amorphous In-Ga-Zn oxide (In:Ga:Zn = 4:1:1), O atom (bonded to 1 In, 1 Ga and 2 Zn; 3.09 Å from the defect) at an O vacancy (charge 0; the missing O was bonded to 2 In, 1 Ga and 1 Zn; nearest metals Zn at 1.7 Å, Ga at 1.7 Å, In at 2.4 Å, In at 2.4 Å and Ga at 3.3 Å) / LAK on r²SCAN geometries (remark: such values missed their lab check; a learned potential made the glass) / quadrupole coupling C_Q of ¹⁷O: 2.81 MHz
amorphous oxide with a metal composition of In:Ga:Zn = 1:1:4, O atom (bonded to 1 Ga and 2 Zn; to 1 Ga and 3 Zn without the defect; 2.90 Å from the defect) at an O vacancy with one H 3.6 Å away (charge -1; as H on metal; the missing O was bonded to 2 In and 2 Zn; the metals nearest to the vacant site are In at 1.8 Å, In at 2.1 Å, Zn at 2.3 Å, Zn at 2.4 Å and In at 3.5 Å) / LAK on r²SCAN geometries (remark: such values missed their lab check; a learned potential made the glass; it may ionize in a larger cell; metals trap two of the electrons, and in HSE06 such forms are almost never as stable as charge +1; the sign means little, as η is near 1) / quadrupole coupling C_Q of ¹⁷O: 3.86 MHz
amorphous oxide with a metal composition of In:Ga:Zn = 1:2:1, O atom (bonded to 1 In, 1 Ga and 1 Zn; 2.20 Å from the defect) at interstitial H (charge +1; as a hydroxyl; nearest metals Ga at 2.5 Å, Ga at 2.5 Å, Zn at 2.9 Å, In at 3.0 Å and In at 4.0 Å) / HSE06 on r²SCAN geometries (remark: such values missed their lab check; a learned potential made the glass; includes a lasting rearrangement of the glass) / quadrupole coupling C_Q of ¹⁷O: 4.70 MHz
amorphous In-Zn mixed oxide with a molar In-to-Zn ratio of 1:1, O atom (bonded to 2 In and 2 Zn at 1.90 to 2.19 Å), defect-free, quenched sample 5 / HSE06 on r²SCAN geometries (remark: such values missed their lab check; a learned potential made the glass) / quadrupole coupling C_Q of ¹⁷O: 1.86 MHz
amorphous oxide with a metal composition of In:Ga:Zn = 3:1:1, O atom (bonded to 1 In and 3 Ga; 2.57 Å from the defect) at an O vacancy holding two H (charge +2; as one H on metal and a hydroxyl; the missing O was bonded to 1 In and 2 Ga; nearest metals Ga at 1.9 Å, Ga at 2.2 Å, In at 2.8 Å, In at 3.4 Å and In at 3.5 Å) / HSE06 on r²SCAN geometries (remark: such values missed their lab check; a learned potential made the glass) / quadrupole coupling C_Q of ¹⁷O: 2.25 MHz
amorphous In-Ga mixed oxide with a molar In-to-Ga ratio of 3:1, O atom (bonded to 4 In; 2.82 Å from the defect) at an O vacancy holding two H (charge +2; as one H on metal and a hydroxyl; the missing O was bonded to 4 In; nearest metals In at 2.2 Å, In at 2.2 Å, In at 2.2 Å, In at 2.7 Å and In at 3.8 Å) / LAK on r²SCAN geometries (remark: such values missed their lab check; a learned potential made the glass) / quadrupole coupling C_Q of ¹⁷O: -3.02 MHz
amorphous In-Ga mixed oxide with a molar In-to-Ga ratio of 2:1, O atom (bonded to 2 In and 1 Ga; 3.84 Å from the defect) at an O vacancy (charge 0; the missing O was bonded to 4 In; nearest metals In at 1.8 Å, In at 1.9 Å, In at 2.4 Å, In at 2.5 Å and Ga at 3.5 Å) / r²SCAN (remark: such values missed their lab check; a learned potential made the glass) / quadrupole coupling C_Q of ¹⁷O: 4.63 MHz / field-gradient asymmetry η: 0.54
amorphous In-Ga oxide (In:Ga = 1:2), O atom (bonded to 2 In and 1 Ga at 1.82 to 2.18 Å), defect-free, quenched sample 8 / HSE06 on r²SCAN geometries (remark: such values missed their lab check; a learned potential made the glass) / quadrupole coupling C_Q of ¹⁷O: 5.38 MHz
amorphous In-Ga oxide (In:Ga = 1:1), O atom (bonded to 2 In and 1 Ga; 3.28 Å from the defect) at an O vacancy with one H 2.4 Å away (charge -1; as H on metal; the missing O was bonded to 1 In and 2 Ga; the metals nearest to the vacant site are Ga at 1.3 Å, In at 1.9 Å, Ga at 2.2 Å, Ga at 3.6 Å and In at 3.6 Å) / HSE06 on r²SCAN geometries (remark: such values missed their lab check; a learned potential made the glass; metals trap two of the electrons, and in HSE06 such forms are almost never as stable as charge +1) / quadrupole coupling C_Q of ¹⁷O: 3.65 MHz
amorphous oxide with a metal composition of In:Ga:Zn = 1:4:1, O atom (bonded to 2 In and 1 Ga; 2.61 Å from the defect) at an O vacancy holding two H (charge +2; as one H on metal and a hydroxyl; the missing O was bonded to 3 Ga; nearest metals Ga at 1.5 Å, Zn at 2.9 Å, Ga at 3.0 Å, Ga at 3.0 Å and Ga at 3.0 Å) / LAK on r²SCAN geometries (remark: such values missed their lab check; a learned potential made the glass; includes a lasting rearrangement of the glass) / quadrupole coupling C_Q of ¹⁷O: 5.16 MHz
amorphous oxide with a metal composition of In:Ga:Zn = 2:3:1, O atom (bonded to 2 Ga and 2 Zn; 3.00 Å from the defect) at an O vacancy with one H 2.0 Å away (charge -1; as H on metal; the missing O was bonded to 1 In and 2 Ga; the metals nearest to the vacant site are In at 1.5 Å, Ga at 2.0 Å, Ga at 2.6 Å, Zn at 3.3 Å and Ga at 3.4 Å) / r²SCAN (remark: such values missed their lab check; a learned potential made the glass; it may ionize in a larger cell; metals trap two of the electrons, and in HSE06 such forms are almost never as stable as charge +1) / quadrupole coupling C_Q of ¹⁷O: -2.73 MHz / field-gradient asymmetry η: 0.51
amorphous Ga-Zn oxide (Ga:Zn = 2:1), O atom (bonded to 3 Ga; 3.08 Å from the defect) at an O vacancy (charge +2; the missing O was bonded to 3 Ga; nearest metals Ga at 2.0 Å, Ga at 2.5 Å, Ga at 3.1 Å, Ga at 3.5 Å and Ga at 3.5 Å) / r²SCAN (remark: such values missed their lab check; a learned potential made the glass) / quadrupole coupling C_Q of ¹⁷O: 5.71 MHz / field-gradient asymmetry η: 0.41